Calculated properties

HSE06 hybrid DFT predicts that vanadium silicide (VSi) (#225) (remark: doubtful: it includes the strain energy of another functional's geometry) has an E_f of -0.02 eV/atom. DFT (PBEsol) predicts that BaIn6Al2 (P4/mmm) has an E_f of -0.10 eV/atom. PET-OMAD-S (machine-learned potential) gives Cu2SiS2Se (#44) an E_f of -0.43 eV/atom. HSE06 hybrid DFT predicts that CaGeTe2 (#227) has an E_f of -0.86 eV/atom. MACE-MPA-0 (machine-learned potential) gives barium bismuth indium oxide (BaBi2In2O7) (#155) an E_f of -1.66 eV/atom. r2SCAN meta-GGA gives intermetallic Sc4Ru2NiGa (#166) an E_f of -0.62 eV/atom. PET-OMat-S (machine-learned potential) predicts that intermetallic Ni3Sn2In (#63) has an E_f of -0.19 eV/atom. r2SCAN meta-GGA predicts that Cs2HfF4I2 (#139) has an E_f of -3.06 eV/atom.